Formula & Space group & System & Functional & Remark & Result \\
\hline
thallium tetrathiophosphate (Tl$_{3}$PS$_{4}$) & Pnma, No. 62 & (001) surface, Tl-terminated, with S, 2 S (out of PS$_{2}$), P (out of PS$_{2}$) and 2 Tl beneath, from the bulk band edges & HSE06 hybrid DFT & - & ionization energy 5.75 eV \\
chalcopyrite InAlAs$_{2}$(101) & I$\bar{4}$2d, No. 122 & terminated by a half-occupied layer of As, with In beneath, from the bulk band edges & r²SCAN+rVV10 & - & ionization energy 5.12 eV \\
ThSiSe(101) & I4/mmm, No. 139 & Se-terminated, with Th beneath & r2SCAN meta-GGA & - & electron work function 3.69 eV \\
1T-lithium vanadium disulfide(10$\bar{1}$1) & - & terminated by a half-occupied layer of Li, with S beneath & r2SCAN meta-GGA & - & average surface stress (f$_{xx}$ + f$_{yy}$)/2 (positive in tension) 0.7 N/m \\
ScInF4 & C2/c & F vacancy, site 8f at 0.11 0.1 0.94, in the growth that favours it most & r²SCAN with HSE06 band edges & further charges may be stable & defect formation energy of the +1 charge state for E$_{F}$ at the valence band edge -0.03 eV; defect formation energy of the 0 charge state for E$_{F}$ at the valence band edge 1.99 eV; defect formation energy of the -1 charge state for E$_{F}$ at the valence band edge 4.49 eV \\
zinc silicate (Zn$_{2}$SiO$_{4}$) & I$\bar{4}$2d, No. 122 & Nd-for-Zn substitution & r²SCAN with HSE06 band edges & 4f levels left out & ε(+/0) − E$_{v}$ 4.67 eV; E$_{c}$ − ε(+/0) 0.06 eV \\
bixbyite scandium oxide & - & Zr hopping between interstitial positions, charge state +2 & HSE06 hybrid DFT & - & three-dimensional migration energy 1.73 eV \\
PuBr3-type dysprosium chloride(001) & - & Cl-terminated, with DyCl beneath, from the bulk band edges & r²SCAN+rVV10 & 4f levels left out & EA 4.15 eV \\
W$_{2}$NiB$_{2}$(011) & Immm, No. 71 & terminated by a half-occupied layer of Ni, with WB beneath & r2SCAN meta-GGA & - & electron work function 4.69 eV \\
calcium orthostannate (Ca$_{2}$SnO$_{4}$) & Imma, No. 74 & O vacancy, 8h site at (0, 0.04, 0.25) & DD-RSH-CAM & further charges may be stable & ε(2+/+) − E$_{v}$ 3.79 eV; E$_{c}$ − ε(2+/+) 1.68 eV; ε(+/0) − E$_{v}$ 4.06 eV; E$_{c}$ − ε(+/0) 1.42 eV \\
Ba$_{2}$ScO$_{3}$F & I4mm, No. 107 & O vacancy, Wyckoff site 4b, x = 0, y = 0.5, z = 0.14, growth conditions minimizing the defect formation energy & r²SCAN with HSE06 band edges & further charges may be stable & defect formation energy of the +2 charge state for E$_{F}$ at the valence band edge -5.61 eV; defect formation energy of the +1 charge state for E$_{F}$ at the valence band edge -2.78 eV; defect formation energy of the 0 charge state for E$_{F}$ at the valence band edge 1.12 eV \\
titanium dibromide (TiBr$_{2}$) & P$\bar{3}$m1, No. 164 & (01$\bar{1}$2) surface, Br-terminated, with Ti beneath, from the bulk band edges & HSE06 hybrid DFT & - & ionization energy 5.13 eV \\